{"formula": "PtBiSe", "sg": "P213", "case": "Pb substituting for Bi, 1 in 8", "xc": "vdW-DF-cx", "remark": "doubtful: it includes the strain energy of another functional's geometry", "energy of substitution [eV]": -0.1}
{"formula": "(101̄0) rhombohedral MoO₂Sc surface", "sg": "R3̄m, rhombohedral", "case": "3.5 Å thin film", "xc": "DFT-HSE06", "DOS within ~0.2 eV of E_F [states/eV per atom]": 0.342}
{"formula": "rhombohedral AsTe₂Tl", "sg": "R3m, rhombohedral", "case": "neutral Cu in an interstitial position (Cuᵢ), supercell size: 28 atoms, reference: pure elements", "xc": "DFT-r2SCAN", "formation energy [eV]": 0.6}
{"formula": "Pd2Cu3Ag2", "sg": "Cm", "xc": "SOGGA", "V/N [Å³/atom]": 14}
{"formula": "scheelite lutetium vanadate", "case": "C incorporated on the O sublattice (C_O), sublattice concentration 1/16", "xc": "PBEsol+DMFT", "highest long-lived on-site d-electron moment in the paramagnetic (PM) phase [μ_B]": 0.178, "largest instantaneous d-shell moment m_inst [μ_B]": 1.514}
{"formula": "Ge2SbS3", "sg": "P21/m", "xc": "r2SCAN+rVV10", "DOS within ~0.4 eV of E_F [states/eV per atom]": 0.185}
{"formula": "WC-type zirconium monotelluride", "case": "Pb incorporated on the Zr sublattice (PbZr), sublattice concentration 1/18", "xc": "r2SCAN+SOC", "remark": "doubtful: it includes the strain energy of another functional's geometry", "energy of substitution [eV]": 3.2}
{"formula": "tetragonal Au₂Cs₃I", "sg": "P4/mmm, tetragonal", "case": "neutral Cs-site vacancy (VCs) (next to 4 Au, 6 Cs and 4 I), 24-atom supercell", "xc": "DFT-r2SCAN", "remark": "doubtful: the cell, or its vacuum, may be too small for this result", "largest displacement of a host atom [Å]": 1.239}
{"formula": "tetragonal AgGa₄La₂Zn₃", "sg": "P4̄m2, tetragonal", "case": "neutral Zn-site vacancy (VZn) (5-fold site), supercell size: 30 atoms, reference: pure elements", "xc": "DFT-PBEsol", "remark": "doubtful", "formation energy [eV]": 1.3}
{"formula": "monoclinic Al₃As₅Ga₄P₂", "sg": "Cm, monoclinic", "xc": "DFT-HSE06", "calculated max. energy gap near E_F [eV]": 2.088, "calculated highest occupied to lowest unoccupied eigenvalue gap [eV]": 2.088}
{"formula": "(100) tetragonal Ni₃Pt₄Sn surface", "sg": "I4/mmm, tetragonal", "case": "5.8 Å thin film", "xc": "DFT-PBEsol", "nearest-neighbor distance averaged over all atoms [Å]": 2.571, "slab thickness between the outermost nuclei [Å]": 4.475, "shortest interatomic distance [Å]": 2.513}
{"formula": "monoclinic Ga₃N₆ScY₂", "sg": "C2, monoclinic", "xc": "BEEF-vdW", "CBM effective mass [m0]": 0.47}
{"formula": "tetragonal Au₄Ti", "sg": "I4/m, tetragonal", "case": "Al incorporated on the Au sublattice (AlAu), Al doping level: 25%", "xc": "PBEsol+DMFT", "highest long-lived on-site d-electron moment in the paramagnetic (PM) phase [μ_B]": 0.329, "largest instantaneous d-shell moment m_inst [μ_B]": 1.667}
{"formula": "cubic Ba₂O₆SeSr", "sg": "Fm3̄m, cubic", "case": "Br incorporated on the O sublattice (BrO), sublattice concentration 1/24", "xc": "TM", "M_tot per cell [μ_B]": 1, "largest local spin magnetic moment μ_spin [μ_B]": 0.181}
{"formula": "(110) cubic KNaRbSb surface", "sg": "F4̄3m, cubic", "case": "11.5 Å thin film", "xc": "MS2", "remark": "doubtful: it includes the strain energy of another functional's geometry", "surface energy γ [J m-2]": 0.3}
{"formula": "(010) orthorhombic TaTiW₂ surface", "sg": "Imm2, orthorhombic", "case": "4.5 Å thin film", "xc": "r2SCAN+rVV10", "workfunction [eV]": 4.7}
{"formula": "tetragonal AgAlHg₂Te₄", "sg": "I4̄2m, tetragonal", "case": "Ga incorporated on the Hg sublattice (GaHg), sublattice concentration 1/8", "xc": "DFT-r2SCAN", "remark": "doubtful", "M_tot per cell [μ_B]": 0.250, "largest local spin magnetic moment μ_spin [μ_B]": 0.048}
{"formula": "(100) tetragonal TaW₆ surface", "sg": "I4/mmm, tetragonal", "case": "7.9 Å thin film", "xc": "DFT-PBEsol", "workfunction [eV]": 4.2}
{"formula": "monoclinic MoReS₃Se", "sg": "P2/m, monoclinic", "case": "free-standing 2D crystal, number of layers: 3", "xc": "rVV10", "cleaving energy [J m-2]": 0.5}
{"formula": "β-molybdenum digermanide", "case": "In incorporated on the Ge sublattice (InGe), sublattice concentration 1/18", "xc": "DFT-PBEsol", "DOS within ~0.4 eV of E_F [states/eV per atom]": 0.290}
{"formula": "trigonal BeHSbSr", "sg": "P3m1, trigonal", "xc": "PET-OMat-S (machine-learned potential)", "bulk modulus K [GPa]": 50}
{"formula": "monoclinic Nb₂Ta₂Ti", "sg": "C2/m, monoclinic", "xc": "DFT-PBEsol", "DOS within ~0.2 eV of E_F [states/eV per atom]": 1.520, "VRH shear modulus G [GPa]": 43.96, "modulus of elasticity (Hill average) [GPa]": 121.7, "ν (Hill average)": 0.385, "polycrystalline P-wave velocity [km/s]": 4.538, "polycrystalline transverse sound velocity [km/s]": 1.964}
{"formula": "(110) tetragonal Al₅Co₄Fe surface", "sg": "P4/mmm, tetragonal", "case": "6.0 Å thin film", "xc": "DFT-r2SCAN", "remark": "doubtful", "workfunction [eV]": 4.8}
{"formula": "In4Se3S", "sg": "P63mc", "case": "As substituting for S, 1 in 6", "xc": "r2SCAN+D4", "calculated max. energy gap near E_F [eV]": 0.501, "calculated highest occupied to lowest unoccupied eigenvalue gap [eV]": 0.000}